Simulation summary

Crystal	Symmetry	System	Theory	Remark	Result
gas-phase dissociative ionization e⁻ + Zn(NMe2)2 → Zn(NMe2) + NMe2⁺ (rearranged) + 2 e⁻	-	-	r2SCAN-D4//ωB97X-D3(BJ)	not checked against measurements	0 K thermochemical threshold energy 8.72 eV
amorphous SiO2 surface with an OH density of 4.1 nm⁻²	-	reaction O-H* + O-Co(iPr-amd)* → (O)2Co* + HiPr-amd (later ligand exchange; following O-H* + Co(iPr-amd)2 → O-Co(iPr-amd)* + HiPr-amd; the grafted Co is bonded to one O of the surface; iPr-amd = N,N'-diisopropylacetamidinato), A = 1.45 nm² per surface cell	r2SCAN+rVV10	not checked against measurements; its electronic state is in doubt; one patch of a glass that a learned potential made; the initial surface has a lower form; the reference surface isn't in its lowest form	reaction energy to separated products at the most favorable site found 1.07 eV
HfZrO4 (hafnium zirconate)	Pc	Co_{Hf}, polar orthorhombic phase, Hf and Zr in alternate (001) planes, charge -3, spin 1, about C1 symmetry, nucleus: O with 2 Zr at 1.97 to 2.04 Å, 1 Co at 2.02 Å and 1 Hf at 2.88 Å, 2.02 Å from the atom with the most spin	DD-PBE0 on HSE06 geometries	the sign means little, as η is near 1	eQV_zz/h at the ¹⁷O nucleus -1.64 MHz
2H-WSe2	P63/mmc	Nb on W's site next to O on Se's site, 2H polytype, at the measured lattice, charge -1, Cs symmetry, local vibrational mode: the 3rd highest of 5	hybrid DFT (HSE06)	-	vibrational frequency in the harmonic approximation 484 1/cm
melt-quenched amorphous InGaZnO4 (quench rate 3 K/ps)	-	Zn atom (bonded to 4 O; to 5 O without the defect; 3.60 Å from the defect) at an O vacancy (charge 0; the missing O was bonded to 2 In and 2 Zn; nearest metals In at 1.9 Å, In at 1.9 Å, Zn at 2.2 Å, Zn at 2.3 Å and Ga at 3.4 Å)	HSE06 on r2SCAN geometries	such values missed their lab check; a learned potential made the glass	nuclear quadrupole coupling constant C_Q of ⁶⁷Zn 29.0 MHz
monoclinic HfO2	-	Tc-for-Hf substitution, charge +1, spin 1, about C1 symmetry, nucleus: O with 1 Tc at 1.93 Å and 2 Hf at 2.14 to 2.20 Å, 1.93 Å from the atom with the most spin	r2SCAN on HSE06 geometries	-	eQV_zz/h at the ¹⁷O nucleus -4.02 MHz; Voronoi spin population of the atom 0.085 electrons
SiO2/4H-SiC(1-100)	-	C atom (bonded to 1 C at 1.29 Å and 2 Si at 1.84 to 1.86 Å; bonded to the added C; 0.7 Å into the amorphous SiO2 from the interface) at interstitial C (charge +2; 1.6 Å into the amorphous SiO2 from the interface) in a stack	HSE06 ΔSCF	atoms' shifts narrowly missed their lab check; one small model of the interface; includes a wider rearrangement of the stack; atoms move off their sites	ΔE_B(C 1s) relative to the same atom in the defect-free system 0.08 eV
MgO	Fm-3m	Pt on Mg's site, charge +1, spin 1/2, about D4h symmetry, nucleus: O with 5 Mg at 2.02 to 2.11 Å and 1 Pt at 2.26 Å, 2.26 Å from the atom with the most spin, mean of 2 alike	r2SCAN on HSE06 geometries	in a test radical the isotropic part was over 25% off the all-electron value	isotropic ¹⁷O HFCC -109 MHz; ¹⁷O anisotropic hfi parameter (A∥ − a)/2 -27.4 MHz
phosphorus-substituted AlN in the layered hexagonal structure held planar, with 2.08% of anion sites occupied by P	-	Al48PN47 supercell, zero stress	r2SCAN+rVV10	-	V per cation 19.74 Å^3; c/a axial ratio 1.264
wurtzite AlN	P63mc	Zn on Al's site next to Zr on Al's site, charge -1, spin 1/2, about Cs symmetry, nucleus: Al with 4 N at 1.84 to 1.90 Å, 3.26 Å from the atom with the most spin, mean of 2 alike	DD-PBE0 on HSE06 geometries	the sign means little, as η is near 1	²⁷Al C_Q 2.86 MHz
reaction hfac* → CHC(CF3)O* + CF3CO* on Rh(100)	-	hfac: hexafluoroacetylacetonate	optB88-vdW//rev-vdW-DF2	the same calculation in rev-vdW-DF2 missed its lab check	intrinsic activation energy of the surface step, from the adsorbed reactant 0.64 eV
MoF5(a) + H(a) → MoF4(a) + HF(a) step on a β-Mo2N(001) slab with both Mo and N in the terminating layer	-	-	harmonic transition-state theory on RPBE//rev-vdW-DF2	the path's real top is probably higher; only an estimate, as no saddle converged	log10(k_f/s⁻¹) at 200 °C, per site at unit coverages -3.1; log10(k_f/s⁻¹) at 300 °C, per site at unit coverages -0.1; log10(k_f/s⁻¹) at 400 °C, per site at unit coverages 2.0
MoBr4* + SiI3* → MoBr3* + SiBrI3* on Si-terminated h-MoSi2(10-11)	-	-	harmonic transition-state theory on RPBE//rev-vdW-DF2	the surface itself rearranges; an adsorbate has partly split; close to its periodic image, so may depend on the cell's size; the path's real top is probably higher; only an estimate, as no saddle converged; further bonds break past the saddle	log10(k_f/s⁻¹) at 200 °C, per site at unit coverages 4.1; log10(k_f/s⁻¹) at 300 °C, per site at unit coverages 5.6; log10(k_f/s⁻¹) at 400 °C, per site at unit coverages 6.7
pristine Al(111) slab	-	band of the rock of CH3 bonded to N (the highest in wavenumber of 3 such; one mode per cell) at the reacting site before the step SiMe3* → SiMe2* + Me* (earlier: SiMe3(NMe2) dissociates at its bond to NMe2), in-plane cell area of 1.1 nm²	DFT (PBEsol)	such values missed their lab check in r2SCAN+rVV10	vibrational frequency in the harmonic approximation 1174 1/cm
InAlP2 (P-4m2) with C on 12.5% of the Al sites (1.4×10²¹ cm⁻³)	-	ordered alloy, periodic array of neutral dopants, at the undoped r2SCAN lattice, site symmetry m, no spin-orbit coupling	TASK on r2SCAN geometries	not checked against measurements; another form is close in energy, and other methods may prefer it	height of the conduction valley at 0.21 of the Γ-to-Z distance above the conduction band minimum in the pristine host 0.113 eV; change in the conduction valley energy at 0.21 of the Γ→Z path relative to the band edge due to doping -0.129 eV; R-valley energy referenced to the CBM in the undoped host 0.117 eV; variation with doping of E_c,R − E_CBM -0.343 eV
pristine tungsten (100) surface	-	one impact of a neutral 25 eV He atom, incidence along the surface normal, lateral distance 1.86 Å to one W at the top and 1.91 Å to another W at the top, slab temperature 0 K, at peak projectile force	DFT (r2SCAN)	not checked against measurements; one trajectory, not a mean	potential energy change ΔE_pot from the resting slab and far-off projectile 22.33 eV
V at the [1-10] Σ19 (116) symmetric tilt grain boundary in bcc Mo	-	areal solute density 1/0.61 nm⁻²	DFT (r2SCAN)	this method missed its lab check	minimum segregation energy over all sites, relative to a substitutional site in bulk Mo (negative if bound) -0.30 eV
NbSi2 (niobium disilicide)	P6222	W_{i}	DFT (r2SCAN)	not checked against measurements	solution energy of W relative to bulk W 5.19 eV
monoclinic ZrO2	P21/c	La on Zr's site next to a vacancy of O, charge -2, spin 1/2, on the O site with 3 Zr at a mean 2.09 Å, about C1 symmetry, nucleus: La with 7 O at 2.26 to 3.16 Å, part of the defect, 3.57 Å from the atom with the most spin	hybrid DFT (HSE06)	-	Voronoi spin population of the atom 0.017 electrons; atomic p spin population ρ_p (PAW sphere) 0.001 electrons; integrated d spin density inside the atomic PAW sphere 0.001 electrons; N_f↑ − N_f↓ in the atom's PAW sphere 0.001 electrons
the gas-phase dissociative ionization e⁻ + BMe3(OMe2) → BMe3⁺ + Me2O + 2 e⁻	-	-	ωB97M-V//ωB97X-D3(BJ)	not checked against measurements	0 K thermochemical threshold energy 9.97 eV
monoclinic gallium sesquioxide	-	(V_{Ga}–Be_{Ga}) defect complex, charge -1, spin 1/2, on the Ga site with 4 O at a mean 1.84 Å and the Ga site with 6 O at a mean 2.00 Å, about C1 symmetry, nucleus: O with 1 O at 1.30 Å and 1 Ga at 2.20 Å, with the most spin	r2SCAN on HSE06 geometries	this charge is never the stable one; the ground state is unsure	eQV_zz/h at the ¹⁷O nucleus 15.1 MHz; Voronoi spin population of the atom 0.497 electrons
single Ag adatom on NH-covered TiN(111) (θ_NH = 1 ML, occupying the next N layer's sites)	-	-	r2SCAN+rVV10	this method missed its lab check on metal adatoms; an idealized termination	adatom adsorption energy E_ads (gas-phase atom as zero, negative if bound) -0.676 eV
pristine Ir(111) slab	-	band of the antisymmetric deformation of CH3 bonded to Al and Ir (the higher in wavenumber of 2 such; one mode per cell) at the reacting site before the step Cl* + AlMe2* → AlMe2Cl (earlier: AlMe2Cl monomer dissociates at its bond to Cl), in-plane cell area of 1.0 nm²	DFT (PBEsol)	such values missed their lab check in r2SCAN+rVV10	vibrational frequency in the harmonic approximation 1393 1/cm
OH-terminated amorphous Al2O3 (7.2 OH nm⁻²)	-	C atom (bonded to 3 H and Si; one of 3 alike) of intact adsorbed SiMe3(OEt), 0.90 nm⁻² coverage	r2SCAN ΔSCF on r2SCAN+rVV10 geometries	not checked against measurements; one small patch, and a learned potential made the glass; the surface is metastable, as it has a lower form	core-level C 1s binding-energy shift (relative to C bonded to 3 H and Si in gaseous SiMe3(OEt)) 0.03 eV
pristine β-Si3N4(0001)	-	C atom (bonded to H and 2 C, and to Si of the surface) of intact adsorbed hexafluoroacetylacetone (enol), 0.67 nm⁻² coverage	HSE06 ΔSCF on r2SCAN+rVV10 geometries	not checked against measurements; the surface is metastable, as it has a lower form; at best metastable, as a reacted form is lower	C 1s core-electron binding energy shift (ΔCEBE) relative to C bonded to H and 2 C in the free Hhfac molecule -0.94 eV
Si-N bond scission by aqueous HF in Si(OH)3-NHSiH3 (a model cluster for Si3N4)	-	1 additional explicit water molecule(s), etchant 1 mol/L, associative pathway	ωB97M-V/C-PCM//B3LYP-D4	this method missed its lab check; the change with temperature is unreliable; ωB97M-V's Si-N barriers are far below those from measured etch rates	log10 of the per-bond transition state theory rate in s⁻¹ at 80 °C in 1 M etchant 1.8
gaseous SiMe(NHMe)	-	name: methyl(methylamido)silicon	binary-encounter-Bethe (BEB) theory on G0W0 levels//ωB97X-D3(BJ)	not checked against measurements	total ionisation cross section σ_ion for 10 eV electrons 0.467 Å²; total ionisation cross section σ_ion for 12 eV electrons 1.25 Å²; total ionisation cross section σ_ion for 15 eV electrons 2.67 Å²; total ionisation cross section σ_ion for 20 eV electrons 5.59 Å²; total ionisation cross section σ_ion for 30 eV electrons 9.51 Å²; total ionisation cross section σ_ion for 50 eV electrons 12.4 Å²
Hf0.25Zr0.75O2:Si (6.25 cat%) in the monoclinic P21/c phase	-	relaxed lattice parameters and positions (zero stress), one Zr23Hf7Si2O64 SQS, no configurational averaging	DFT (PBEsol)	-	ε_r^S (static, mean) 19.1; minimum principal value of the static relative permittivity tensor at fixed strain 16.4; middle eigenvalue of the static dielectric tensor at fixed strain 19.4; ε_max^S (static, largest principal value) 21.4
GaN(10-10) slab with a single H adsorbed on every top-layer N and a single NH2 on every top-layer Ga	-	band of the rock of CH3 bonded to Si (mixed with the antisymmetric Si-C stretch of CH3 bonded to Si; the 2nd highest in wavenumber of 3 such; 2 modes per cell) at the reacting site after the step N-H* + SiMe3(NMe2) → N-SiMe3* + HNMe2, in-plane cell area of 1.0 nm²	r2SCAN+rVV10	the product may have lower forms	contribution of the assigned motion to the band 65 %
[Zr(C3H2O4)(OH)(H2O)4]+ (solvent: water)	-	distorted pentagonal bipyramidal, singlet, ligand bound by 2 carboxyl O; ligand, in any protonation state: malonate	B3LYP-D4/C-PCM with no outer waters	-	internuclear distance between the most positively charged H and the O bonded to it 0.972 Å; zero point energy E_ZP 431.9 kJ/mol; coordination number of the Zr center 7
H2PO4⁻-promoted hydrolytic scission of the Si–N bond of the Si3N4 model cluster Si(NHSiH3)3-NH2 in water	-	1 M etchant, 3 more waters treated explicitly, associative channel	ωB97M-V/SMD//B3LYP-D4	this method missed its lab check; the change with temperature is unreliable; another of the molecules may react from a side branch more easily; ωB97M-V's Si-N barriers are far below those from measured etch rates	ΔG‡(80 °C, largest rise from reactants or any earlier minimum) 59.2 kJ/mol; ΔG‡(160 °C, largest rise from reactants or any earlier minimum) 77.1 kJ/mol
Si(111) with H termination away from the reaction site	-	reaction AsH2C(CH3)3(g) → AsHC(CH3)3* + H* (dissociative adsorption) at two neighbouring top atoms (bare Si and bare Si), A = 1.15 nm² per surface cell	HSE06-D3(BJ)//r2SCAN+rVV10	r2SCAN+rVV10 missed its lab check on barriers	activation barrier relative to the adsorbed state 0.06 eV; ΔE‡ measured from the infinitely separated reactants -1.40 eV; activation energy for the back reaction 1.51 eV